Calculated properties

crystal & symmetry & functional & result \\
\hline
BeGeN2 & Pna21 & r2SCAN & mean Bader basin volume V_Bader of Be 1.6 Å^3; mean Bader basin volume V_Bader of Ge 8.2 Å^3; mean Bader basin volume V_Bader of N 13.5 Å^3 \\
RhK2RbCl6 & Pmmn, no. 59 & r2SCAN+rVV10 & ΔE_f -1.72 eV atom⁻¹ \\